Relaxed structures from a DFT study of Tl on Si's site at the Frank partial of interstitial type in Si (Fd-3m)

They can include metastable forms and reference structures, such as a clean host or a free molecule. Learned potentials proposed many of the starting structures, and made any amorphous part.

The defect in the dipole's cell (Si623Tl, charge -1), relaxed in r2SCAN:
624
Lattice="20.0514 -20.3168 -0.0005 20.2121 20.3168 -0.0013 0 0 15.3992" pbc="T T T"
Si 25.355 -12.39 0.02
Si 18.642 -9.755 0.018
Si 14.107 -9.168 0.004
Si 20.894 -9.011 0.039
Si 14.128 -6.772 0.043
Si 25.554 6.783 0.041
Si 18.796 9.021 0.038
Si 25.563 9.175 0.002
Si 21.043 9.77 0.017
Si 14.338 12.401 0.02
Si 25.372 -10.046 0.059
Si 27.659 -9.517 0.103
Si 27.654 -7.134 0.119
Si 20.917 -6.659 0.08
Si 29.918 -6.552 0.131
Si 23.198 -5.972 0.1
Si 16.364 -5.894 0.069
Si 23.24 -3.595 0.14
Si 16.374 -3.512 0.118
Si 11.792 -2.806 0.12
Si 18.655 -2.737 0.129
Si 21.031 2.749 0.128
Si 27.893 2.825 0.119
Si 23.309 3.529 0.117
Si 16.448 3.609 0.14
Si 23.321 5.909 0.066
Si 16.492 5.984 0.099
Si 9.777 6.564 0.131
Si 18.771 6.671 0.078
Si 12.041 7.148 0.119
Si 12.047 9.529 0.102
Si 14.328 10.058 0.058
Si 29.936 -4.154 0.176
Si 25.527 -2.885 0.167
Si 18.705 -0.364 0.192
Si 20.981 0.377 0.192
Si 14.159 2.909 0.167
Si 9.758 4.168 0.176
Si 25.517 -0.463 0.279
Si 14.166 0.494 0.279
Si 11.91 -0.288 0.424
Si 27.777 0.307 0.424
Si 8.304 -1.34 1.473
Si 31.393 1.351 1.471
Si 6.017 -1.137 1.597
Si 33.68 1.147 1.596
Si 19.749 -19.156 1.744
Si 35.848 -1.946 1.736
Si 33.739 -1.114 1.652
Si 5.957 1.124 1.655
Si 3.848 1.956 1.738
Si 37.817 1.979 1.73
Si 22.092 18.345 1.73
Si 19.944 19.151 1.745
Si 17.563 -15.996 1.835
Si 6.386 -4.771 1.84
Si 8.502 -3.636 1.841
Si 31.189 3.648 1.837
Si 33.307 4.781 1.838
Si 22.132 16.004 1.834
Si 24.12 -16.06 1.868
Si 19.758 -15.204 1.854
Si 13.079 -13.209 1.866
Si 26.442 -13.25 1.943
Si 19.749 -12.87 1.902
Si 15.262 -12.231 1.887
Si 21.985 -12.142 1.922
Si 15.264 -9.873 1.926
Si 10.78 -9.579 1.881
Si 17.5 -9.02 1.929
Si 10.847 -7.198 1.885
Si 33.332 -4.73 1.895
Si 35.627 -4.246 1.867
Si 6.364 4.741 1.896
Si 28.832 7.207 1.885
Si 22.188 9.029 1.947
Si 28.866 9.586 1.883
Si 24.414 9.885 1.926
Si 17.706 12.154 1.918
Si 24.428 12.243 1.886
Si 19.94 12.882 1.897
Si 26.61 13.22 1.866
Si 13.253 13.261 1.943
Si 19.938 15.212 1.853
Si 28.753 -10.437 2.024
Si 22.005 -9.805 1.968
Si 24.285 -9.182 1.986
Si 31.002 -7.488 2.04
Si 24.306 -6.818 2.023
Si 17.51 -6.654 1.99
Si 26.586 -6.199 2.047
Si 12.969 -6.029 1.969
Si 19.775 -5.883 2.009
Si 12.961 -3.589 2.032
Si 19.808 -3.518 2.05
Si 15.216 -2.713 2.04
Si 24.464 2.747 2.049
Si 19.879 3.53 2.049
Si 26.724 3.607 2.033
Si 19.911 5.893 2.007
Si 26.712 6.043 1.969
Si 13.106 6.214 2.048
Si 22.173 6.668 1.987
Si 15.386 6.83 2.022
Si 8.695 7.501 2.04
Si 15.411 9.193 1.986
Si 17.685 9.819 1.961
Si 10.964 10.449 2.027
Si 26.623 -3.791 2.083
Si 28.901 -3.146 2.135
Si 22.097 -2.788 2.069
Si 22.122 -0.411 2.124
Si 17.566 0.426 2.124
Si 17.591 2.801 2.067
Si 10.791 3.161 2.136
Si 13.068 3.809 2.084
Si 15.295 -0.323 2.171
Si 24.388 0.352 2.176
Si 28.814 -0.707 2.424
Si 10.876 0.724 2.424
Si 8.828 -0.069 3.335
Si 30.865 0.08 3.333
Si 5.042 -1.932 3.545
Si 34.656 1.938 3.543
Si 32.536 -1.588 3.569
Si 2.888 -1.165 3.646
Si 36.811 1.168 3.644
Si 7.155 1.596 3.576
Si 20.767 -18.361 3.67
Si 36.847 -1.145 3.66
Si 2.854 1.146 3.661
Si 18.933 18.352 3.677
Si 20.841 -16.026 3.76
Si 23.049 -15.262 3.794
Si 16.468 -15.229 3.767
Si 16.43 -12.906 3.809
Si 23.075 -12.945 3.846
Si 18.642 -12.094 3.835
Si 11.923 -10.236 3.8
Si 18.631 -9.748 3.84
Si 14.071 -9.169 3.837
Si 9.704 -6.545 3.803
Si 5.184 -4.221 3.756
Si 9.727 -4.153 3.788
Si 32.248 -3.872 3.816
Si 7.444 3.883 3.819
Si 29.963 4.163 3.784
Si 34.512 4.228 3.754
Si 29.984 6.553 3.799
Si 32.117 7.716 3.793
Si 27.733 10.244 3.816
Si 21.049 12.109 3.825
Si 27.781 12.609 3.794
Si 23.262 12.917 3.808
Si 16.615 12.959 3.84
Si 23.227 15.239 3.765
Si 16.645 15.272 3.795
Si 18.861 16.01 3.773
Si 25.358 -12.39 3.868
Si 25.401 -10.046 3.895
Si 27.678 -9.517 3.942
Si 20.891 -9.01 3.9
Si 14.127 -6.77 3.888
Si 20.919 -6.659 3.931
Si 16.354 -5.86 3.904
Si 23.324 5.911 3.916
Si 16.492 5.982 3.95
Si 18.771 6.669 3.929
Si 25.558 6.785 3.891
Si 18.796 9.02 3.889
Si 25.573 9.177 3.852
Si 21.042 9.769 3.868
Si 14.323 10.059 3.908
Si 14.337 12.402 3.869
Si 27.658 -7.133 3.967
Si 29.92 -6.55 3.98
Si 23.199 -5.971 3.952
Si 29.937 -4.154 4.025
Si 23.242 -3.594 3.991
Si 16.368 -3.491 3.951
Si 25.528 -2.883 4.017
Si 11.797 -2.811 3.97
Si 18.656 -2.735 3.978
Si 18.707 -0.364 4.041
Si 20.983 0.38 4.042
Si 21.033 2.751 3.977
Si 27.893 2.825 3.968
Si 14.161 2.9 4.018
Si 23.311 3.531 3.967
Si 16.448 3.606 3.99
Si 9.756 4.169 4.026
Si 9.776 6.566 3.981
Si 12.039 7.149 3.969
Si 12.039 9.53 3.952
Si 25.518 -0.461 4.129
Si 14.171 0.479 4.13
Si 11.912 -0.292 4.274
Si 27.778 0.308 4.274
Si 8.304 -1.341 5.323
Si 31.39 1.351 5.32
Si 6.016 -1.137 5.447
Si 33.676 1.139 5.441
Si 33.736 -1.121 5.499
Si 5.955 1.124 5.506
Si 19.751 -19.15 5.597
Si 35.848 -1.947 5.586
Si 3.846 1.955 5.588
Si 37.815 1.978 5.579
Si 22.092 18.346 5.581
Si 19.945 19.156 5.597
Si 24.117 -16.061 5.718
Si 17.563 -15.998 5.686
Si 19.77 -15.23 5.681
Si 13.084 -13.207 5.714
Si 19.759 -12.912 5.739
Si 15.266 -12.227 5.738
Si 15.233 -9.864 5.741
Si 10.802 -9.58 5.74
Si 17.406 -8.964 5.66
Si 10.853 -7.199 5.737
Si 6.387 -4.772 5.69
Si 33.331 -4.73 5.745
Si 35.627 -4.246 5.717
Si 8.505 -3.637 5.69
Si 31.188 3.648 5.685
Si 6.361 4.742 5.747
Si 33.305 4.781 5.686
Si 28.837 7.208 5.736
Si 28.881 9.588 5.74
Si 24.429 12.243 5.736
Si 19.939 12.883 5.746
Si 26.612 13.219 5.715
Si 19.937 15.213 5.702
Si 22.132 16.005 5.684
Si 26.442 -13.248 5.794
Si 21.984 -12.136 5.774
Si 22.06 -9.796 5.801
Si 24.323 -9.182 5.813
Si 17.493 -6.635 5.806
Si 12.974 -6.033 5.819
Si 26.716 6.045 5.819
Si 22.174 6.668 5.837
Si 22.191 9.029 5.796
Si 15.409 9.192 5.835
Si 17.683 9.819 5.811
Si 24.418 9.886 5.774
Si 17.705 12.154 5.768
Si 13.252 13.262 5.794
Si 28.745 -10.435 5.88
Si 31.001 -7.487 5.89
Si 24.313 -6.813 5.873
Si 26.591 -6.194 5.896
Si 19.776 -5.891 5.861
Si 26.628 -3.785 5.932
Si 12.965 -3.595 5.884
Si 19.809 -3.525 5.899
Si 22.099 -2.785 5.919
Si 15.225 -2.732 5.899
Si 24.466 2.75 5.899
Si 17.592 2.799 5.917
Si 19.88 3.529 5.899
Si 26.727 3.609 5.883
Si 13.068 3.806 5.933
Si 19.912 5.892 5.857
Si 13.105 6.213 5.897
Si 15.385 6.829 5.871
Si 8.694 7.501 5.89
Si 10.958 10.45 5.881
Si 28.905 -3.142 5.985
Si 22.123 -0.41 5.973
Si 15.3 -0.337 6.027
Si 17.567 0.422 5.975
Si 24.39 0.355 6.027
Si 10.79 3.16 5.986
Si 28.817 -0.703 6.274
Si 10.877 0.722 6.274
Si 8.828 -0.069 7.185
Si 30.868 0.082 7.184
Si 5.04 -1.93 7.394
Si 32.539 -1.586 7.422
Si 7.155 1.596 7.425
Si 34.647 1.92 7.391
Si 20.763 -18.346 7.528
Si 2.885 -1.161 7.496
Si 36.847 -1.144 7.51
Si 2.848 1.151 7.512
Si 36.81 1.168 7.494
Si 18.933 18.352 7.527
Si 20.832 -16.004 7.624
Si 16.441 -15.255 7.615
Si 23.047 -15.261 7.646
Si 5.184 -4.219 7.605
Si 9.728 -4.154 7.637
Si 29.968 4.167 7.635
Si 34.494 4.203 7.603
Si 32.124 7.719 7.644
Si 27.783 12.609 7.644
Si 23.227 15.239 7.615
Si 16.645 15.272 7.645
Si 18.861 16.011 7.623
Si 16.421 -12.946 7.657
Si 23.078 -12.946 7.691
Si 25.358 -12.388 7.72
Si 18.643 -12.253 7.669
Si 11.956 -10.233 7.666
Tl 18.661 -9.724 7.722
Si 14.118 -9.165 7.703
Si 21.076 -8.948 7.741
Si 14.13 -6.773 7.742
Si 9.705 -6.545 7.652
Si 32.249 -3.871 7.667
Si 7.444 3.883 7.669
Si 29.989 6.557 7.651
Si 25.558 6.785 7.741
Si 18.796 9.02 7.738
Si 25.574 9.177 7.701
Si 21.043 9.769 7.717
Si 27.734 10.244 7.665
Si 21.05 12.11 7.674
Si 14.336 12.402 7.719
Si 23.262 12.917 7.657
Si 16.615 12.959 7.69
Si 25.381 -10.044 7.758
Si 27.663 -9.516 7.802
Si 27.655 -7.132 7.819
Si 20.965 -6.627 7.78
Si 29.918 -6.55 7.831
Si 16.367 -5.906 7.767
Si 23.224 -5.929 7.801
Si 23.265 -3.565 7.84
Si 16.378 -3.525 7.816
Si 11.799 -2.812 7.819
Si 18.657 -2.742 7.828
Si 21.033 2.749 7.827
Si 27.899 2.831 7.818
Si 23.311 3.531 7.817
Si 16.448 3.606 7.839
Si 23.325 5.911 7.766
Si 16.492 5.981 7.799
Si 9.775 6.566 7.831
Si 18.77 6.669 7.778
Si 12.039 7.148 7.819
Si 12.039 9.53 7.802
Si 14.322 10.059 7.758
Si 29.937 -4.152 7.876
Si 25.545 -2.863 7.867
Si 18.707 -0.369 7.891
Si 20.983 0.377 7.892
Si 14.162 2.899 7.867
Si 9.755 4.168 7.876
Si 25.529 -0.448 7.979
Si 14.172 0.478 7.979
Si 11.912 -0.293 8.124
Si 27.786 0.318 8.124
Si 8.304 -1.341 9.172
Si 31.393 1.352 9.172
Si 6.017 -1.137 9.297
Si 33.678 1.139 9.299
Si 19.751 -19.15 9.449
Si 35.849 -1.947 9.436
Si 33.737 -1.121 9.355
Si 5.955 1.124 9.355
Si 3.846 1.955 9.438
Si 37.815 1.978 9.43
Si 22.092 18.346 9.43
Si 19.945 19.156 9.447
Si 17.564 -15.997 9.532
Si 6.387 -4.772 9.539
Si 8.505 -3.637 9.539
Si 31.188 3.649 9.539
Si 33.305 4.781 9.538
Si 22.132 16.005 9.533
Si 24.117 -16.061 9.568
Si 19.771 -15.229 9.575
Si 13.084 -13.206 9.567
Si 26.442 -13.248 9.644
Si 19.757 -12.91 9.598
Si 15.267 -12.225 9.584
Si 21.983 -12.136 9.613
Si 10.802 -9.579 9.59
Si 10.853 -7.199 9.588
Si 33.331 -4.73 9.596
Si 35.627 -4.246 9.567
Si 6.361 4.742 9.597
Si 28.837 7.208 9.585
Si 22.19 9.029 9.644
Si 28.88 9.588 9.589
Si 24.418 9.886 9.623
Si 17.705 12.154 9.618
Si 24.429 12.243 9.585
Si 19.939 12.882 9.595
Si 26.612 13.219 9.564
Si 13.252 13.262 9.644
Si 19.937 15.213 9.552
Si 28.745 -10.435 9.731
Si 15.235 -9.862 9.659
Si 22.061 -9.796 9.673
Si 24.324 -9.181 9.708
Si 31.001 -7.487 9.74
Si 24.313 -6.812 9.721
Si 17.492 -6.628 9.723
Si 26.591 -6.193 9.749
Si 12.974 -6.033 9.671
Si 19.776 -5.889 9.704
Si 12.965 -3.595 9.735
Si 19.81 -3.524 9.749
Si 15.225 -2.733 9.749
Si 24.466 2.75 9.749
Si 19.88 3.529 9.748
Si 26.727 3.609 9.733
Si 19.912 5.892 9.706
Si 26.716 6.046 9.669
Si 13.105 6.212 9.746
Si 22.174 6.668 9.686
Si 15.385 6.829 9.72
Si 8.694 7.501 9.741
Si 15.409 9.192 9.684
Si 17.683 9.819 9.659
Si 10.958 10.45 9.731
Si 17.407 -8.957 9.784
Si 26.628 -3.784 9.782
Si 28.905 -3.142 9.836
Si 22.1 -2.784 9.767
Si 22.124 -0.409 9.825
Si 17.568 0.422 9.823
Si 17.592 2.798 9.767
Si 10.79 3.16 9.835
Si 13.068 3.806 9.782
Si 15.3 -0.338 9.876
Si 24.391 0.355 9.876
Si 28.818 -0.702 10.124
Si 10.877 0.722 10.123
Si 8.828 -0.069 11.034
Si 30.868 0.082 11.035
Si 5.042 -1.932 11.244
Si 34.657 1.938 11.242
Si 32.538 -1.587 11.275
Si 2.888 -1.166 11.346
Si 36.812 1.168 11.344
Si 7.156 1.596 11.275
Si 20.767 -18.362 11.385
Si 36.847 -1.145 11.361
Si 2.854 1.145 11.364
Si 18.933 18.351 11.377
Si 20.841 -16.027 11.487
Si 23.05 -15.262 11.497
Si 16.468 -15.228 11.463
Si 16.43 -12.905 11.505
Si 23.074 -12.945 11.534
Si 18.641 -12.093 11.513
Si 11.923 -10.236 11.532
Si 9.704 -6.545 11.502
Si 5.184 -4.221 11.455
Si 9.727 -4.153 11.487
Si 32.249 -3.872 11.519
Si 7.444 3.883 11.518
Si 29.963 4.163 11.487
Si 34.512 4.228 11.452
Si 29.984 6.554 11.502
Si 32.117 7.716 11.494
Si 27.733 10.244 11.514
Si 21.049 12.109 11.524
Si 27.781 12.609 11.494
Si 23.262 12.917 11.506
Si 16.615 12.959 11.54
Si 23.227 15.239 11.464
Si 16.645 15.272 11.495
Si 18.861 16.01 11.472
Si 25.357 -12.39 11.57
Si 25.401 -10.046 11.621
Si 18.63 -9.747 11.597
Si 14.071 -9.168 11.57
Si 20.891 -9.009 11.579
Si 14.126 -6.769 11.597
Si 20.919 -6.658 11.628
Si 23.2 -5.97 11.648
Si 16.352 -5.859 11.634
Si 23.324 5.911 11.615
Si 16.492 5.982 11.648
Si 18.77 6.669 11.627
Si 25.557 6.785 11.59
Si 18.795 9.02 11.587
Si 25.573 9.177 11.551
Si 21.042 9.769 11.565
Si 14.323 10.059 11.607
Si 14.336 12.402 11.569
Si 27.677 -9.517 11.662
Si 27.658 -7.133 11.67
Si 29.92 -6.55 11.682
Si 29.937 -4.153 11.726
Si 23.243 -3.593 11.689
Si 16.368 -3.491 11.684
Si 25.529 -2.883 11.717
Si 11.797 -2.811 11.669
Si 18.656 -2.735 11.678
Si 18.707 -0.364 11.742
Si 20.983 0.38 11.742
Si 21.033 2.751 11.678
Si 27.893 2.826 11.669
Si 14.161 2.899 11.716
Si 23.31 3.531 11.667
Si 16.448 3.606 11.688
Si 9.756 4.169 11.725
Si 9.776 6.566 11.681
Si 12.039 7.149 11.668
Si 12.039 9.53 11.652
Si 25.519 -0.461 11.829
Si 14.171 0.479 11.828
Si 11.912 -0.292 11.973
Si 27.779 0.309 11.974
Si 8.303 -1.34 13.022
Si 31.394 1.352 13.022
Si 6.016 -1.137 13.147
Si 33.681 1.147 13.146
Si 33.739 -1.114 13.203
Si 5.957 1.124 13.206
Si 19.749 -19.157 13.302
Si 35.848 -1.946 13.286
Si 3.848 1.956 13.288
Si 37.817 1.979 13.279
Si 22.092 18.345 13.281
Si 19.943 19.151 13.3
Si 24.12 -16.06 13.419
Si 17.563 -15.996 13.383
Si 19.758 -15.204 13.401
Si 13.079 -13.208 13.415
Si 19.749 -12.869 13.438
Si 15.262 -12.231 13.435
Si 10.781 -9.579 13.45
Si 10.847 -7.198 13.44
Si 6.386 -4.771 13.389
Si 33.332 -4.73 13.446
Si 35.627 -4.246 13.417
Si 8.503 -3.636 13.388
Si 31.19 3.649 13.387
Si 6.364 4.741 13.448
Si 33.308 4.782 13.387
Si 28.832 7.207 13.436
Si 28.866 9.585 13.445
Si 24.427 12.243 13.435
Si 19.939 12.882 13.445
Si 26.61 13.219 13.414
Si 19.938 15.212 13.401
Si 22.132 16.004 13.384
Si 26.442 -13.249 13.494
Si 21.986 -12.142 13.465
Si 15.264 -9.872 13.474
Si 22.005 -9.805 13.504
Si 24.286 -9.182 13.534
Si 17.499 -9.02 13.515
Si 17.51 -6.653 13.538
Si 12.969 -6.029 13.523
Si 26.712 6.043 13.519
Si 22.173 6.668 13.536
Si 22.188 9.029 13.493
Si 15.411 9.193 13.533
Si 17.685 9.819 13.509
Si 24.414 9.885 13.471
Si 17.705 12.154 13.467
Si 13.253 13.261 13.494
Si 28.752 -10.437 13.586
Si 31.002 -7.487 13.591
Si 24.306 -6.817 13.571
Si 26.587 -6.199 13.597
Si 19.776 -5.882 13.556
Si 26.623 -3.79 13.632
Si 12.961 -3.589 13.587
Si 19.808 -3.518 13.599
Si 22.097 -2.788 13.617
Si 15.217 -2.714 13.608
Si 24.464 2.748 13.599
Si 17.591 2.801 13.617
Si 19.879 3.531 13.598
Si 26.724 3.607 13.584
Si 13.067 3.809 13.63
Si 19.911 5.893 13.556
Si 13.106 6.214 13.595
Si 15.386 6.83 13.57
Si 8.694 7.501 13.591
Si 10.963 10.449 13.584
Si 28.901 -3.145 13.686
Si 22.122 -0.411 13.674
Si 15.296 -0.324 13.733
Si 17.566 0.426 13.674
Si 24.388 0.352 13.726
Si 10.79 3.161 13.684
Si 28.816 -0.706 13.974
Si 10.876 0.724 13.971
Si 8.829 -0.07 14.884
Si 30.866 0.081 14.883
Si 5.039 -1.929 15.094
Si 32.539 -1.585 15.122
Si 7.157 1.595 15.125
Si 34.657 1.94 15.093
Si 20.762 -18.344 15.227
Si 2.885 -1.16 15.196
Si 36.847 -1.144 15.21
Si 2.848 1.153 15.212
Si 36.812 1.17 15.194
Si 18.931 18.346 15.227
Si 20.83 -16 15.323
Si 23.048 -15.261 15.345
Si 16.469 -15.228 15.314
Si 5.183 -4.218 15.305
Si 9.724 -4.15 15.337
Si 29.965 4.163 15.335
Si 34.512 4.23 15.303
Si 32.118 7.716 15.344
Si 27.777 12.608 15.344
Si 23.227 15.238 15.314
Si 16.645 15.271 15.345
Si 18.861 16.006 15.322
Si 16.429 -12.905 15.357
Si 23.074 -12.945 15.39
Si 18.644 -12.098 15.374
Si 11.943 -10.235 15.366
Si 9.698 -6.542 15.352
Si 32.248 -3.871 15.367
Si 7.447 3.882 15.368
Si 29.984 6.554 15.35
Si 27.716 10.243 15.365
Si 21.05 12.11 15.374
Si 23.262 12.917 15.356
Si 16.616 12.958 15.39
